DFT results

amorphous InZnO_x (In/Zn = 1/5), O atom (bonded to 1 In and 2 Zn; to 1 In and 3 Zn without the defect; 3.52 Å from the defect) at an O vacancy (charge +2; the missing O was bonded to 1 In and 3 Zn; nearest metals Zn at 2.2 Å, In at 2.3 Å, Zn at 2.3 Å, Zn at 2.5 Å and Zn at 3.3 Å) by LAK on r²SCAN geometries (remark: such values missed their lab check; a learned potential made the glass) -> C_Q(¹⁷O) -5.37 MHz
amorphous GaZnO_x (Ga/Zn = 2/1), O atom (bonded to 3 Ga; 2.88 Å from the defect) at an O vacancy holding one H (charge -1; as H on metal; the missing O was bonded to 3 Ga; nearest metals Ga at 1.6 Å, Ga at 1.7 Å, Ga at 2.2 Å, Zn at 3.3 Å and Ga at 3.5 Å) by r²SCAN (remark: such values missed their lab check; a learned potential made the glass; metals trap two of the electrons) -> C_Q(¹⁷O) 5.38 MHz, asymmetry parameter η of the electric field gradient tensor 0.72
amorphous InGaO_x (In/Ga = 1/2), O atom (bonded to 2 In and 2 Ga; 2.89 Å from the defect) at an O vacancy (charge 0; the missing O was bonded to 2 Ga; nearest metals Ga at 1.6 Å, Ga at 1.7 Å, Ga at 2.6 Å, In at 3.3 Å and In at 3.5 Å) by LAK on r²SCAN geometries (remark: such values missed their lab check; a learned potential made the glass) -> C_Q(¹⁷O) -2.90 MHz
amorphous In-Ga-Zn oxide (In:Ga:Zn = 1:1:4), O atom (bonded to 1 In and 3 Zn; 2.84 Å from the defect) at an O vacancy with one H 4.2 Å away (charge -1; as H on metal; the missing O was bonded to 1 In and 3 Zn; the metals nearest to the vacant site are Ga at 1.5 Å, In at 1.8 Å, Zn at 2.5 Å, Zn at 2.6 Å and Zn at 3.3 Å) by HSE06 on r²SCAN geometries (remark: such values missed their lab check; a learned potential made the glass; metals trap two of the electrons, and in HSE06 such forms are almost never as stable as charge +1) -> C_Q(¹⁷O) -1.78 MHz
amorphous phase of In-Ga-Zn-O with 5:1:6 cation stoichiometry, O atom (bonded to 4 In; 3.37 Å from the defect) at an O vacancy with one H 3.2 Å away (charge -1; as H on metal; the missing O was bonded to 1 In, 1 Ga and 1 Zn; the metals nearest to the vacant site are In at 1.7 Å, In at 2.0 Å, In at 2.3 Å, Zn at 2.3 Å and Zn at 3.7 Å) by r²SCAN (remark: such values missed their lab check; a learned potential made the glass; the structure isn't a minimum in HSE06; metals trap two of the electrons, and in HSE06 such forms are almost never as stable as charge +1) -> C_Q(¹⁷O) 2.09 MHz, asymmetry parameter η of the electric field gradient tensor 0.81
amorphous GaZnO_x (Ga/Zn = 1/2), O atom (bonded to 3 Ga at 1.84 to 1.96 Å), defect-free, quenched sample 5 by LAK on r²SCAN geometries (remark: such values missed their lab check; a learned potential made the glass) -> C_Q(¹⁷O) 3.97 MHz
amorphous phase of In-Ga-Zn-O with 3:2:1 cation stoichiometry, O atom (bonded to 2 Ga and 1 Zn; 3.63 Å from the defect) at interstitial H (charge -1; as a hydroxyl; nearest metals Zn at 2.4 Å, Ga at 2.4 Å, Ga at 2.5 Å, Ga at 2.7 Å and In at 2.9 Å) by r²SCAN (remark: such values missed their lab check; a learned potential made the glass; metals trap two of the electrons, and in HSE06 such forms are almost never as stable as charge +1; includes a lasting rearrangement of the glass) -> C_Q(¹⁷O) 5.13 MHz, asymmetry parameter η of the electric field gradient tensor 0.44
amorphous GaZnO_x (Ga/Zn = 1/5), O atom (bonded to 4 Zn at 1.91 to 2.12 Å), defect-free, quenched sample 4 by LAK on r²SCAN geometries (remark: such values missed their lab check; a learned potential made the glass; the sign means little, as η is near 1) -> C_Q(¹⁷O) -1.56 MHz
amorphous phase of In-Ga-Zn-O with 2:1:2 cation stoichiometry, O atom (bonded to 2 In, 1 Ga and 1 Zn at 1.92 to 2.22 Å), defect-free, quenched sample 7 by LAK on r²SCAN geometries (remark: such values missed their lab check; a learned potential made the glass) -> C_Q(¹⁷O) -2.42 MHz
amorphous InGaO_x (In/Ga = 1/1), O atom (bonded to 1 In and 2 Ga; 3.97 Å from the defect) at an O vacancy holding one H (charge +1; as H on metal; the missing O was bonded to 3 In and 1 Ga; nearest metals In at 2.0 Å, In at 2.1 Å, Ga at 2.4 Å, In at 2.6 Å and In at 3.8 Å) by HSE06 on r²SCAN geometries (remark: such values missed their lab check; a learned potential made the glass) -> C_Q(¹⁷O) 4.40 MHz
amorphous Ga-Zn oxide (Ga:Zn = 5:1), O atom (bonded to 3 Ga; 3.01 Å from the defect) at interstitial H (charge -1; as a hydroxyl; nearest metals Ga at 2.4 Å, Ga at 2.6 Å, Zn at 2.7 Å, Ga at 3.0 Å and Ga at 3.2 Å) by HSE06 on r²SCAN geometries (remark: such values missed their lab check; a learned potential made the glass; metals trap two of the electrons; includes a lasting rearrangement of the glass) -> C_Q(¹⁷O) 5.17 MHz
amorphous GaZnO_x (Ga/Zn = 1/1), O atom (bonded to 2 Ga and 2 Zn at 1.90 to 2.00 Å), defect-free, quenched sample 4 by r²SCAN with semicore states (remark: such values missed their lab check; a learned potential made the glass) -> C_Q(¹⁷O) 1.64 MHz
amorphous phase of In-Ga-Zn-O with 2:3:1 cation stoichiometry, O atom (bonded to 1 In and 2 Ga at 1.86 to 2.11 Å), defect-free, quenched sample 3 by r²SCAN with semicore states (remark: such values missed their lab check; a learned potential made the glass) -> C_Q(¹⁷O) 5.94 MHz
amorphous InGaO_x (In/Ga = 2/1), O atom (bonded to 3 In and 1 Ga; 3.66 Å from the defect) at an O vacancy (charge +2; the missing O was bonded to 2 In and 1 Ga; nearest metals In at 2.2 Å, In at 2.2 Å, Ga at 2.9 Å, In at 3.1 Å and Ga at 3.2 Å) by HSE06 on r²SCAN geometries (remark: such values missed their lab check; a learned potential made the glass) -> C_Q(¹⁷O) -2.93 MHz
amorphous InGaO_x (In/Ga = 1/5), O atom (bonded to 2 In and 1 Ga at 1.85 to 2.36 Å), defect-free, quenched sample 8 by LAK on r²SCAN geometries (remark: such values missed their lab check; a learned potential made the glass) -> C_Q(¹⁷O) 4.54 MHz
amorphous phase of In-Ga-Zn-O with 1:4:1 cation stoichiometry, O atom (neighbours Ga at 1.81 Å (which has 4 O), Zn at 1.93 Å (4 O), Ga at 2.02 Å (4 O); 2.62 Å from the defect) at interstitial H (charge -1; as H on metal; nearest metals Ga at 1.6 Å, Zn at 2.7 Å, Ga at 3.1 Å, Ga at 3.2 Å and Zn at 3.3 Å) by r²SCAN (remark: such values missed their lab check; a learned potential made the glass; usually not the lowest form at this charge) -> C_Q(¹⁷O) 4.28 MHz, asymmetry parameter η of the electric field gradient tensor 0.66
amorphous phase of In-Ga-Zn-O with 1:3:6 cation stoichiometry, O atom (bonded to 1 In, 1 Ga and 1 Zn; 2.94 Å from the defect) at interstitial H (charge -1; as H on metal; nearest metals Zn at 1.7 Å, Zn at 1.7 Å, Zn at 3.1 Å, Zn at 3.1 Å and Zn at 3.3 Å) by LAK on r²SCAN geometries (remark: such values missed their lab check; a learned potential made the glass; usually not the lowest form at this charge) -> C_Q(¹⁷O) 3.28 MHz
amorphous InGaO_x (In/Ga = 3/1), O atom (bonded to 3 In and 1 Ga; 3.48 Å from the defect) at an O vacancy (charge 0; the missing O was bonded to 3 In; nearest metals In at 1.6 Å, In at 1.8 Å, In at 2.3 Å, Ga at 3.6 Å and In at 3.8 Å) by HSE06 on r²SCAN geometries (remark: such values missed their lab check; a learned potential made the glass) -> C_Q(¹⁷O) 2.86 MHz
amorphous InZnO_x (In/Zn = 1/2), O atom (bonded to 3 In; 3.13 Å from the defect) at an O vacancy (charge +2; the missing O was bonded to 2 In and 2 Zn; nearest metals Zn at 2.2 Å, Zn at 2.7 Å, In at 2.8 Å, In at 3.0 Å and Zn at 3.1 Å) by LAK on r²SCAN geometries (remark: such values missed their lab check; a learned potential made the glass) -> C_Q(¹⁷O) 4.25 MHz
amorphous phase of In-Ga-Zn-O with 4:1:1 cation stoichiometry, O atom (bonded to 1 In and 2 Zn; 2.51 Å from the defect) at interstitial H (charge -1; as H on metal; nearest metals Zn at 1.8 Å, In at 1.8 Å, Zn at 3.2 Å, Ga at 3.4 Å and Ga at 3.7 Å) by HSE06 on r²SCAN geometries (remark: such values missed their lab check; a learned potential made the glass; usually not the lowest form at this charge; includes a lasting rearrangement of the glass) -> C_Q(¹⁷O) 5.09 MHz
amorphous In-Ga-Zn oxide (In:Ga:Zn = 1:2:1), O atom (bonded to 1 In, 1 Ga and 2 Zn at 1.91 to 2.39 Å), defect-free, quenched sample 5 by LAK on r²SCAN geometries (remark: such values missed their lab check; a learned potential made the glass) -> C_Q(¹⁷O) 4.25 MHz
Ga2O3 in the amorphous state, O atom (neighbours Ga at 1.80 Å (which has 3 O), Ga at 1.83 Å (4 O), Ga at 2.17 Å (5 O); 2.6 Å from the defect) at an O vacancy holding two H (charge 0; as two H on metals; the missing O was bonded to 3 Ga; nearest metals Ga at 1.8 Å, Ga at 1.9 Å, Ga at 2.0 Å, Ga at 2.8 Å and Ga at 3.2 Å) by LAK on r²SCAN geometries (remark: such values missed their lab check; a learned potential made the glass) -> C_Q(¹⁷O) 5.47 MHz, asymmetry parameter η of the electric field gradient tensor 0.28
amorphous InZnO_x (In/Zn = 2/1), O atom (bonded to 3 In and 1 Zn; 3.10 Å from the defect) at interstitial H (charge -1; as H on metal; nearest metals Zn at 2.0 Å, In at 2.0 Å, Zn at 2.0 Å, Zn at 2.3 Å and Zn at 3.1 Å) by HSE06 on r²SCAN geometries (remark: such values missed their lab check; a learned potential made the glass; it may ionize in a larger cell; usually not the lowest form at this charge) -> C_Q(¹⁷O) 1.66 MHz
amorphous phase of In-Ga-Zn-O with 2:1:3 cation stoichiometry, O atom (bonded to 2 In and 2 Zn; 3.91 Å from the defect) at interstitial H (charge -1; as a hydroxyl; nearest metals Zn at 2.2 Å, In at 2.4 Å, In at 2.6 Å, Zn at 2.7 Å and Zn at 2.8 Å) by HSE06 on r²SCAN geometries (remark: such values missed their lab check; a learned potential made the glass; it may ionize in a larger cell; metals trap two of the electrons, and in HSE06 such forms are almost never as stable as charge +1) -> C_Q(¹⁷O) 2.84 MHz